We ran HISS on a (100) slab of tetragonal SrRuGe3 (space group I4mm) (film thickness 13.3 Å) and found that its computed VBM–CBM gap is 0.00 eV.
We ran HISS on a (010) slab of orthorhombic Sr5CaZn6 (space group Cmmm) (film thickness 8.0 Å) and found that its computed VBM–CBM gap is 0.00 eV.
We ran DFT-HSE06 on the (100) surface of CdSbP (space group C2) (4.4 Å film) and found that its computed VBM–CBM gap is 1.59 eV.
When the (100) surface of CaRhSiN (space group P4/nmm) (3.9 Å film) is calculated with DFT-HSE06, the computed VBM–CBM gap is 0.32 eV.
We ran DFT-HSE06 on a (110)-oriented film of ordered Sr1.5Ca0.5Zn (thickness of about 8 Å, with substitution of the outermost Ca by Cd) and found that its computed VBM–CBM gap is 0.00 eV.
We ran r2SCAN+SOC on monoclinic ordered Hf0.4Zr0.6C (space group C2/m) and found that its computed VBM–CBM gap is 0.00 eV.
We ran PBEsol+DMFT on tetragonal Mn4CoPd2Ni (space group I4/mmm) and found that its computed VBM–CBM gap is 0.00 eV.
When a (11-20) slab of rhombohedral Ba2MgAu6Si (space group R-3m) (film thickness 6.7 Å) is calculated with DFT-r2SCAN, the computed VBM–CBM gap is 0.00 eV.
When monoclinic Ba2Y4Se3S3 (space group C2/m) is calculated with DFT-r2SCAN, the computed VBM–CBM gap is 0.00 eV.
When a (001)-oriented film of Pt2NiCu3 (thickness ≈ 11 Å, indices referred to the ordered cell, Ru substituted for the outermost Cu) is calculated with DFT-HSE06, the computed VBM–CBM gap is 0.00 eV.
When the (100) surface of Ti2Zn5Si (space group Pbam) (13.7 Å film) is calculated with DFT-HSE06, the computed VBM–CBM gap is 0.00 eV.
We ran DFT-r2SCAN on a (10-10) slab of hexagonal La3RhIn3Sn2 (space group P-62m) (film thickness 19.9 Å) and found that its computed VBM–CBM gap is 0.00 eV.